Simulation summary

1. monoclinic In2Al2N3P (No. 8), N-site O (O(N)) (next to 2 Al), 1 in 12: DFT-PBE (remark: doubtful: it includes the strain energy of another functional's geometry) substitution energy -2.12 eV
2. rhombohedral elemental antimony, substitutional Si dopant (Si(Sb)), under +1.5% of biaxial strain in the (0001) plane, 1 in 32: DFT-PBEsol substitution energy 0.84 eV
3. pyrite palladium diselenide, Pd-site Cu (Cu(Pd)), 1 in 8: DFT-PBEsol substitution energy 0.50 eV
4. trigonal Al5BN4P2 (No. 156), P-site S (S(P)) (3-fold site), 1 in 8: DFT (r2SCAN) (remark: doubtful: it includes the strain energy of another functional's geometry) substitution energy 1.16 eV
5. tetragonal BaPtSi3 (No. 107), Ba-site Ca (Ca(Ba)), 1 in 5: revPBE (remark: doubtful: it includes the strain energy of another functional's geometry) substitution energy 0.13 eV
6. hR6-calcium disilicide, Si-site Ga (Ga(Si)) (site 1 of 2), 1 in 16: DFT (r2SCAN) (remark: doubtful: it includes the strain energy of another functional's geometry) substitution energy -0.29 eV
7. cubic CdO (cadmium monoxide) (No. 225), O-site F (F(O)), 1 in 16: SevenNet-l3i5 (machine-learned potential) substitution energy -1.04 eV
8. tetragonal RuCuAl4 (No. 97), Al-site Ga (Ga(Al)), 1 in 16: r2SCAN+rVV10 (remark: doubtful: it includes the strain energy of another functional's geometry) substitution energy 0.25 eV
9. monoclinic ordered Hf0.5Zr0.5S2 (No. 11), Zr-site Sb (Sb(Zr)), 1 in 4: DFT (r2SCAN) (remark: doubtful: it includes the strain energy of another functional's geometry) substitution energy 5.51 eV
10. RuCuAl2 (P4/mmm), Si substituting for Al, 1 in 16: DFT (r2SCAN) (remark: doubtful: it includes the strain energy of another functional's geometry) substitution energy 0.46 eV
11. CoRu (P4/mmm), Cu substituting for Ru, 1 in 16: DFT (r2SCAN) (remark: doubtful: it includes the strain energy of another functional's geometry) substitution energy 0.10 eV
12. cubic BaSnO3 (Pm-3m), Sb substituting for Sn, 1 in 7: DFT-PBE (remark: doubtful: it includes the strain energy of another functional's geometry) substitution energy 0.68 eV
13. triclinic Al3P2As (No. 1), As-site S (S(As)) (site 1 of 2), 1 in 4: SevenNet-0 (machine-learned potential) substitution energy -0.71 eV
14. Ge3Si3N8 (Pm), O substituting for N (site 7 of 8), 1 in 16: MACE-MPA-0+D3(BJ) (machine-learned potential) substitution energy -1.77 eV
15. rhombohedral Ga7As4Sb3 (No. 146), As-site N (N(As)) (site 2 of 2), 1 in 8: MACE-MPA-0 (machine-learned potential) substitution energy 1.02 eV
16. hexagonal SrAlSi (No. 187), Al-site In (In(Al)), 1 in 8: DFT-PBEsol substitution energy 0.24 eV
17. trigonal ordered In0.75Ga0.25Se0.5S0.5 (No. 156), Ga-site Pb (Pb(Ga)), under -3% of biaxial strain in the (0001) plane, 1 in 4: PBE+D3 (remark: doubtful: it includes the strain energy of another functional's geometry) substitution energy 1.50 eV
18. Ti2AlC MAX phase, C-site P (P(C)), 1 in 8: AM05 (remark: doubtful: it includes the strain energy of another functional's geometry) substitution energy 1.05 eV
19. monoclinic La2O3 (lanthanum sesquioxide) (No. 12), O-site Cl (Cl(O)) (4-fold site), under -2.4% of biaxial strain in the (10-10) plane, 1 in 24: DFT (r2SCAN) (remark: doubtful: it includes the strain energy of another functional's geometry) substitution energy 4.49 eV
20. trigonal ordered WS0.5Se1.5 (No. 156), Se-site As (As(Se)) (site 2 of 3), 1 in 12: LAK (remark: doubtful: it includes the strain energy of another functional's geometry) substitution energy 1.45 eV
21. matlockite-type BaFI (P4/nmm), Te substituting for I, 1 in 8: DFT-PBE substitution energy 2.39 eV
22. Sc5AlN6 (P2/m), C substituting for N (site 2 of 4), 1 in 12: MACE-MPA-0+D3(BJ) (machine-learned potential) substitution energy 3.85 eV
23. trigonal ordered Mg0.375Zn0.625O (No. 156), Zn-site Al (Al(Zn)) (site 5 of 5), 1 in 15: SevenNet-l3i5 (machine-learned potential) substitution energy -2.87 eV
24. rhombohedral ordered Mg0.5Zn0.5Si0.5Ge0.5O3 (No. 146), Mg-site Ga (Ga(Mg)), 1 in 4: DFT (r2SCAN) substitution energy 5.23 eV
25. NbO (Pm-3m), N substituting for O, 1 in 12: DFT (r2SCAN) substitution energy 1.90 eV
26. InGaO3 (P63/mmc), P substituting for O (3-fold site), 1 in 18: MACE-MPA-0 (machine-learned potential) substitution energy 5.02 eV
27. cubic aluminium nitride (No. 216), Al-site Cd (Cd(Al)), 1 in 27: revPBE+D3 (remark: doubtful: it includes the strain energy of another functional's geometry) substitution energy 5.77 eV
28. cubic ZrNi4Zn (No. 216), Zr-site Nb (Nb(Zr)), 1 in 4: DFT-PBE (remark: doubtful: it includes the strain energy of another functional's geometry) substitution energy 1.22 eV
29. orthorhombic Ag11CuSn4 (No. 42), Sn-site Ga (Ga(Sn)) (site 1 of 2), 1 in 8: DFT-PBE substitution energy 0.03 eV
30. rhombohedral ordered Mg0.5Zn0.5Te (No. 160), Zn-site Ga (Ga(Zn)) (site 1 of 2), 1 in 8: r2SCAN+D3(BJ)-ATM (remark: doubtful: it includes the strain energy of another functional's geometry) substitution energy 1.24 eV
31. beta-trisilicon tetranitride (No. 176), Si-site Ge (Ge(Si)), 1 in 12: DFT (r2SCAN) (remark: doubtful: it includes the strain energy of another functional's geometry) substitution energy 2.81 eV
32. hexagonal Ta3WN4 (No. 187), Ta-site Bi (Bi(Ta)) (site 2 of 2), 1 in 12: AM05 (remark: doubtful: it includes the strain energy of another functional's geometry) substitution energy 7.02 eV